When a Te dopant on a P site neighboring H at an interstitial site in cubic GaP (charge +1, spin 1/2, about Cs symmetry, nucleus: P with 1 H at 1.50 Å and 4 Ga at 2.36 to 2.62 Å, 2.62 Å from the atom with the most spin) is calculated with PBEsol on HSE06 geometries (remark: this charge is never the stable one; the isotropic part lacks core polarization; in a test radical the isotropic part was over 25% off the all-electron value), the A_iso(³¹P) is 124 MHz and the ³¹P anisotropic hyperfine coupling constant b (A∥ = a + 2b) is -4.65 MHz.